Relaxed structures from a DFT study of Ag on W's site at the ⟨100⟩ edge dislocation in W (Im-3m)

They can include metastable forms and reference structures, such as a clean host or a free molecule. Learned potentials proposed many of the starting structures, and made any amorphous part.

The defect in the dipole's cell (AgW587), relaxed in PBEsol with the first 382 atoms held:
588
Lattice="33.445 0 0 0.0809 31.2054 2.2307 0 0 8.9226" pbc="T T T"
W 2.45 0.112 2.232
W 15.821 0.064 2.232
W 5.795 0.27 2.232
W 12.425 0.322 2.232
W 9.115 0.389 2.233
W 24.232 1.835 2.231
W 20.968 1.888 2.232
W 27.504 1.912 2.231
W 30.802 2.045 2.232
W 17.658 2.068 2.232
W 0.664 2.185 2.232
W 3.999 2.333 2.232
W 14.274 2.309 2.232
W 7.396 2.539 2.232
W 10.779 2.627 2.232
W 22.636 4.068 2.231
W 25.859 4.076 2.231
W 19.402 4.161 2.232
W 29.096 4.163 2.231
W 16.137 4.323 2.232
W 32.348 4.284 2.231
W 2.171 4.414 2.232
W 12.809 4.541 2.233
W 5.481 4.56 2.232
W 8.957 4.834 2.232
W 21.084 6.326 2.231
W 24.266 6.288 2.231
W 27.449 6.329 2.231
W 17.896 6.437 2.232
W 30.641 6.422 2.231
W 0.392 6.541 2.232
W 14.69 6.59 2.232
W 3.595 6.667 2.232
W 11.393 6.681 2.233
W 6.807 6.814 2.232
W 22.718 8.534 2.231
W 25.854 8.534 2.232
W 19.59 8.608 2.232
W 28.993 8.598 2.231
W 16.487 8.743 2.232
W 32.126 8.707 2.232
W 1.792 8.837 2.232
W 13.454 8.913 2.232
W 4.85 8.987 2.232
W 7.802 9.185 2.233
W 10.563 9.183 2.232
W 21.205 10.814 2.231
W 24.3 10.77 2.231
W 27.401 10.803 2.231
W 18.135 10.932 2.232
W 30.495 10.9 2.231
W 0.12 11.032 2.232
W 15.109 11.109 2.232
W 3.159 11.185 2.232
W 12.132 11.34 2.232
W 6.156 11.366 2.233
W 9.147 11.52 2.232
W 31.969 13.237 2.232
W 16.683 13.304 2.232
W 1.557 13.392 2.232
W 13.679 13.516 2.232
W 4.576 13.559 2.232
W 7.603 13.698 2.233
W 10.657 13.694 2.232
W 33.437 15.603 2.232
W 15.21 15.702 2.232
W 3.022 15.76 2.233
W 6.063 15.893 2.233
W 9.124 15.944 2.233
W 12.184 15.875 2.233
W 1.46 17.969 2.232
W 4.512 18.101 2.233
W 13.72 18.072 2.232
W 7.584 18.179 2.233
W 10.661 18.172 2.233
W 2.935 20.306 2.233
W 6.028 20.403 2.233
W 9.13 20.437 2.233
W 12.224 20.392 2.233
W 4.436 22.608 2.233
W 7.576 22.673 2.232
W 10.712 22.672 2.233
W 2.789 24.784 2.233
W 5.981 24.877 2.233
W 9.164 24.918 2.233
W 12.345 24.88 2.233
W 1.082 26.922 2.233
W 4.334 27.044 2.233
W 14.027 27.045 2.232
W 7.571 27.131 2.233
W 10.794 27.138 2.233
W 32.765 29.021 2.232
W 15.771 29.138 2.232
W 2.628 29.161 2.232
W 5.926 29.295 2.233
W 12.462 29.318 2.232
W 9.198 29.371 2.233
W 17.608 31.142 2.232
W 30.98 31.095 2.232
W 0.782 0.036 4.463
W 4.119 0.189 4.463
W 14.101 0.205 4.463
W 7.46 0.346 4.463
W 10.766 0.388 4.463
W 22.601 1.844 4.462
W 25.863 1.861 4.462
W 19.317 1.969 4.462
W 29.15 1.976 4.462
W 32.454 2.115 4.462
W 15.971 2.182 4.463
W 2.324 2.257 4.463
W 5.684 2.424 4.463
W 12.457 2.529 4.462
W 9.075 2.605 4.463
W 21.022 4.102 4.462
W 24.245 4.059 4.462
W 27.475 4.113 4.462
W 17.77 4.238 4.462
W 30.719 4.221 4.462
W 0.532 4.348 4.462
W 14.488 4.428 4.463
W 3.808 4.481 4.462
W 7.179 4.674 4.463
W 10.594 4.912 4.462
W 22.674 6.297 4.462
W 25.855 6.3 4.462
W 19.489 6.374 4.462
W 29.042 6.37 4.462
W 16.29 6.512 4.463
W 32.237 6.48 4.462
W 1.988 6.603 4.462
W 5.187 6.731 4.463
W 13.061 6.655 4.463
W 8.479 6.904 4.462
W 24.284 8.525 4.462
W 21.151 8.563 4.462
W 27.423 8.559 4.462
W 30.56 8.65 4.462
W 18.032 8.67 4.462
W 0.24 8.77 4.463
W 14.951 8.826 4.463
W 3.329 8.908 4.463
W 11.968 9.009 4.462
W 6.335 9.067 4.464
W 9.197 9.36 4.463
W 22.75 10.782 4.462
W 25.85 10.777 4.462
W 28.95 10.845 4.462
W 19.666 10.865 4.462
W 16.614 11.014 4.463
W 32.033 10.962 4.462
W 1.644 11.107 4.463
W 13.614 11.212 4.463
W 4.661 11.273 4.463
W 7.637 11.475 4.463
W 10.658 11.481 4.463
W 0.043 13.313 4.463
W 15.179 13.408 4.463
W 3.068 13.475 4.463
W 6.085 13.639 4.463
W 12.176 13.619 4.463
W 9.13 13.722 4.463
W 1.507 15.683 4.463
W 4.54 15.831 4.463
W 13.7 15.797 4.463
W 7.59 15.933 4.464
W 10.656 15.926 4.463
W 2.984 18.04 4.463
W 12.194 18.133 4.463
W 6.046 18.15 4.464
W 9.123 18.187 4.464
W 4.48 20.361 4.463
W 7.579 20.429 4.463
W 10.68 20.424 4.464
W 2.869 22.557 4.463
W 6.007 22.647 4.463
W 12.279 22.643 4.463
W 9.146 22.681 4.463
W 4.387 24.836 4.464
W 7.574 24.906 4.463
W 10.756 24.91 4.463
W 2.711 26.986 4.463
W 5.955 27.093 4.463
W 9.185 27.148 4.463
W 12.408 27.104 4.463
W 0.975 29.091 4.463
W 4.28 29.231 4.463
W 14.113 29.237 4.463
W 7.566 29.345 4.463
W 10.829 29.363 4.463
W 32.647 31.17 4.463
W 2.45 0.112 6.693
W 15.821 0.064 6.694
W 5.795 0.27 6.694
W 12.425 0.322 6.694
W 9.115 0.389 6.694
W 24.232 1.835 6.693
W 20.968 1.888 6.693
W 27.504 1.912 6.693
W 30.802 2.045 6.693
W 17.658 2.068 6.693
W 0.664 2.185 6.693
W 3.999 2.333 6.693
W 14.274 2.309 6.694
W 7.396 2.539 6.694
W 10.779 2.627 6.694
W 22.636 4.068 6.693
W 25.859 4.076 6.693
W 19.402 4.161 6.693
W 29.096 4.163 6.693
W 16.137 4.323 6.693
W 32.348 4.284 6.693
W 2.171 4.414 6.693
W 12.809 4.541 6.694
W 5.481 4.56 6.694
W 8.957 4.834 6.694
W 21.084 6.326 6.693
W 24.266 6.288 6.693
W 27.449 6.329 6.693
W 17.896 6.437 6.693
W 30.641 6.422 6.693
W 0.392 6.541 6.693
W 14.69 6.59 6.693
W 3.595 6.667 6.693
W 11.393 6.681 6.694
W 6.807 6.814 6.693
W 22.718 8.534 6.693
W 25.854 8.534 6.693
W 19.59 8.608 6.693
W 28.993 8.598 6.693
W 16.487 8.743 6.693
W 32.126 8.707 6.693
W 1.792 8.837 6.693
W 13.454 8.913 6.693
W 4.85 8.987 6.694
W 7.802 9.185 6.694
W 10.563 9.183 6.694
W 21.205 10.814 6.693
W 24.3 10.77 6.692
W 27.401 10.803 6.693
W 18.135 10.932 6.693
W 30.495 10.9 6.693
W 0.12 11.032 6.693
W 15.109 11.109 6.693
W 3.159 11.185 6.693
W 12.132 11.34 6.693
W 6.156 11.366 6.694
W 9.147 11.52 6.694
W 31.969 13.237 6.693
W 16.683 13.304 6.693
W 1.557 13.392 6.693
W 13.679 13.516 6.694
W 4.576 13.559 6.694
W 7.603 13.698 6.694
W 10.657 13.694 6.694
W 33.437 15.603 6.694
W 15.21 15.702 6.693
W 3.022 15.76 6.694
W 6.063 15.893 6.694
W 9.124 15.944 6.694
W 12.184 15.875 6.694
W 1.46 17.969 6.694
W 4.512 18.101 6.694
W 13.72 18.072 6.694
W 7.584 18.179 6.694
W 10.661 18.172 6.694
W 2.935 20.306 6.694
W 6.028 20.403 6.694
W 9.13 20.437 6.694
W 12.224 20.392 6.694
W 4.436 22.608 6.694
W 7.576 22.673 6.694
W 10.712 22.672 6.694
W 2.789 24.784 6.694
W 5.981 24.877 6.694
W 9.164 24.918 6.694
W 12.345 24.88 6.694
W 1.082 26.922 6.694
W 4.334 27.044 6.694
W 14.027 27.045 6.694
W 7.571 27.131 6.694
W 10.794 27.138 6.694
W 32.765 29.021 6.693
W 15.771 29.138 6.694
W 2.628 29.161 6.694
W 5.926 29.295 6.694
W 12.462 29.318 6.694
W 9.198 29.371 6.694
W 17.608 31.142 6.693
W 30.98 31.095 6.693
W 0.782 0.036 8.924
W 4.119 0.189 8.924
W 14.101 0.205 8.925
W 7.46 0.346 8.925
W 10.766 0.388 8.925
W 22.601 1.844 8.924
W 25.863 1.861 8.924
W 19.317 1.969 8.924
W 29.15 1.976 8.924
W 32.454 2.115 8.924
W 15.971 2.182 8.924
W 2.324 2.257 8.924
W 5.684 2.424 8.925
W 12.457 2.529 8.924
W 9.075 2.605 8.925
W 21.022 4.102 8.924
W 24.245 4.059 8.924
W 27.475 4.113 8.924
W 17.77 4.238 8.924
W 30.719 4.221 8.924
W 0.532 4.348 8.924
W 14.488 4.428 8.925
W 3.808 4.481 8.924
W 7.179 4.674 8.924
W 10.594 4.912 8.924
W 22.674 6.297 8.924
W 25.855 6.3 8.924
W 19.489 6.374 8.924
W 29.042 6.37 8.923
W 16.29 6.512 8.924
W 32.237 6.48 8.924
W 1.988 6.603 8.924
W 5.187 6.731 8.925
W 13.061 6.655 8.925
W 8.479 6.904 8.924
W 24.284 8.525 8.924
W 21.151 8.563 8.924
W 27.423 8.559 8.924
W 30.56 8.65 8.924
W 18.032 8.67 8.924
W 0.24 8.77 8.924
W 14.951 8.826 8.924
W 3.329 8.908 8.924
W 11.968 9.009 8.924
W 6.335 9.067 8.925
W 9.196 9.36 8.925
W 22.75 10.782 8.924
W 25.85 10.777 8.924
W 28.95 10.845 8.924
W 19.666 10.865 8.924
W 16.614 11.014 8.925
W 32.033 10.962 8.924
W 1.644 11.107 8.925
W 13.614 11.212 8.924
W 4.661 11.273 8.925
W 7.637 11.475 8.925
W 10.658 11.481 8.925
W 0.043 13.313 8.925
W 15.179 13.408 8.924
W 3.068 13.475 8.924
W 6.085 13.639 8.925
W 12.176 13.619 8.925
W 9.13 13.722 8.925
W 1.507 15.683 8.924
W 4.54 15.831 8.924
W 13.7 15.797 8.924
W 7.59 15.933 8.924
W 10.656 15.926 8.924
W 2.984 18.04 8.924
W 12.194 18.133 8.924
W 6.046 18.15 8.924
W 9.123 18.187 8.924
W 4.48 20.361 8.924
W 7.579 20.429 8.924
W 10.68 20.424 8.924
W 2.869 22.557 8.924
W 6.007 22.647 8.924
W 12.279 22.643 8.924
W 9.146 22.681 8.924
W 4.387 24.836 8.924
W 7.574 24.906 8.924
W 10.756 24.91 8.924
W 2.711 26.986 8.924
W 5.955 27.093 8.924
W 9.185 27.148 8.924
W 12.408 27.104 8.924
W 0.975 29.091 8.924
W 4.28 29.231 8.924
W 14.113 29.237 8.924
W 7.566 29.345 8.924
W 10.829 29.363 8.924
W 32.647 31.17 8.924
W 22.77 13.033 2.231
W 25.848 13.028 2.23
W 19.711 13.133 2.232
W 28.918 13.107 2.232
W 21.247 15.328 2.229
W 24.309 15.26 2.232
W 27.37 15.316 2.229
W 18.221 15.501 2.232
W 30.408 15.451 2.232
W 22.778 17.51 2.231
W 25.827 17.512 2.233
W 19.755 17.687 2.229
W 28.848 17.658 2.229
W 31.869 17.818 2.231
W 16.749 17.899 2.231
W 24.294 19.682 2.224
W 21.306 19.847 2.23
W 27.266 19.854 2.23
W 30.263 20.027 2.228
W 18.325 20.089 2.228
W 33.306 20.176 2.232
W 15.295 20.272 2.232
W 28.562 22.232 2.228
W 19.99 22.274 2.229
W 31.629 22.371 2.231
W 1.301 22.498 2.232
W 16.943 22.457 2.233
W 13.84 22.598 2.231
W 21.99 24.393 2.239
W 26.576 24.435 2.228
W 29.831 24.539 2.229
W 18.737 24.604 2.231
W 33.036 24.664 2.232
W 15.536 24.769 2.232
W 24.11 26.256 2.198
W 20.672 26.632 2.236
W 27.986 26.647 2.24
W 31.263 26.791 2.232
W 17.308 26.878 2.231
W 22.594 28.634 2.232
W 25.982 28.61 2.225
W 19.172 28.892 2.232
W 29.441 28.876 2.236
W 24.309 30.804 2.231
W 20.99 30.913 2.233
W 27.619 30.924 2.234
W 22.889 21.968 2.265
W 25.624 22.037 2.281
W 24.308 13.017 4.462
W 21.237 13.072 4.462
W 27.385 13.058 4.462
W 18.192 13.21 4.462
W 30.446 13.168 4.462
W 22.776 15.278 4.462
W 25.842 15.273 4.462
W 19.731 15.406 4.462
W 28.89 15.379 4.462
W 31.922 15.526 4.463
W 16.715 15.601 4.462
W 24.303 17.487 4.462
W 21.256 17.577 4.462
W 27.345 17.57 4.462
W 30.36 17.737 4.462
W 18.251 17.792 4.462
W 33.385 17.895 4.462
W 15.238 17.993 4.463
W 22.781 19.713 4.462
W 25.793 19.736 4.462
W 28.762 19.942 4.462
W 19.82 19.978 4.462
W 31.78 20.102 4.462
W 1.394 20.244 4.463
W 16.816 20.185 4.462
W 13.764 20.34 4.463
W 24.24 21.855 4.462
W 21.449 22.154 4.463
W 27.105 22.153 4.461
W 30.1 22.301 4.463
W 18.468 22.365 4.462
W 33.187 22.436 4.463
W 15.395 22.535 4.463
W 24.893 24.401 4.463
W 20.352 24.502 4.462
W 28.229 24.482 4.462
W 31.437 24.603 4.463
W 1.191 24.726 4.463
W 17.144 24.692 4.462
W 13.942 24.833 4.463
W 22.503 26.423 4.463
W 26.265 26.555 4.462
W 29.632 26.727 4.462
W 18.981 26.771 4.463
W 32.9 26.857 4.463
W 15.667 26.968 4.463
W 24.303 28.557 4.462
W 20.911 28.74 4.462
W 27.75 28.782 4.462
W 17.467 29.02 4.463
W 31.11 28.951 4.462
W 22.657 30.837 4.462
W 25.955 30.837 4.462
W 19.311 31.016 4.462
W 29.304 31.016 4.462
W 25.622 22.039 6.641
W 22.771 13.033 6.693
W 25.848 13.028 6.694
W 19.711 13.133 6.693
W 28.918 13.107 6.692
W 21.247 15.329 6.695
W 24.308 15.26 6.692
W 27.37 15.316 6.695
W 18.221 15.501 6.692
W 30.408 15.451 6.692
W 22.778 17.51 6.693
W 25.828 17.512 6.691
W 19.754 17.687 6.695
W 28.848 17.658 6.695
W 31.869 17.818 6.693
W 16.749 17.899 6.694
W 24.294 19.682 6.7
W 21.306 19.846 6.694
W 27.266 19.855 6.693
W 30.263 20.027 6.697
W 18.325 20.089 6.696
W 33.306 20.176 6.693
W 15.295 20.272 6.693
W 22.886 21.966 6.661
W 28.561 22.232 6.695
W 19.99 22.274 6.696
W 31.629 22.371 6.693
W 1.301 22.499 6.694
W 16.943 22.457 6.693
W 13.84 22.598 6.694
W 21.99 24.393 6.686
W 26.576 24.436 6.697
W 29.831 24.539 6.696
W 18.737 24.605 6.694
W 33.036 24.664 6.693
W 15.536 24.769 6.693
W 24.11 26.255 6.725
W 20.672 26.633 6.689
W 27.986 26.647 6.684
W 31.263 26.791 6.693
W 17.308 26.878 6.694
W 22.594 28.633 6.693
W 25.982 28.611 6.698
W 19.172 28.892 6.693
W 29.441 28.876 6.689
W 24.309 30.804 6.693
W 20.99 30.913 6.692
W 27.619 30.924 6.69
W 24.309 13.02 8.923
W 21.237 13.072 8.923
W 27.385 13.058 8.923
W 18.193 13.212 8.924
W 30.445 13.17 8.924
W 22.776 15.279 8.923
W 25.842 15.276 8.923
W 19.731 15.406 8.923
W 28.891 15.378 8.923
W 31.923 15.527 8.924
W 16.715 15.603 8.924
W 24.302 17.477 8.923
W 21.261 17.586 8.923
W 27.339 17.579 8.923
W 30.356 17.737 8.923
W 18.254 17.792 8.923
W 33.384 17.897 8.924
W 15.239 17.994 8.924
W 22.806 19.738 8.924
W 25.771 19.756 8.923
W 19.829 19.987 8.924
W 28.753 19.951 8.923
W 31.777 20.106 8.923
W 1.394 20.245 8.924
W 16.819 20.189 8.924
W 13.765 20.341 8.924
W 21.521 22.148 8.924
Ag 24.254 22.089 8.923
W 27.019 22.163 8.923
W 30.07 22.304 8.924
W 18.494 22.367 8.923
W 33.181 22.437 8.924
W 15.402 22.535 8.923
W 20.361 24.493 8.924
W 28.23 24.481 8.923
W 24.832 24.611 8.925
W 31.437 24.6 8.924
W 1.192 24.725 8.924
W 17.145 24.689 8.924
W 13.941 24.833 8.924
W 22.409 26.441 8.924
W 26.349 26.591 8.924
W 29.632 26.726 8.924
W 18.985 26.765 8.924
W 32.9 26.856 8.924
W 15.667 26.967 8.924
W 24.299 28.557 8.923
W 20.896 28.751 8.924
W 27.785 28.802 8.923
W 17.469 29.02 8.924
W 31.113 28.952 8.923
W 22.657 30.836 8.924
W 25.958 30.839 8.923
W 19.309 31.02 8.924
W 29.31 31.021 8.924
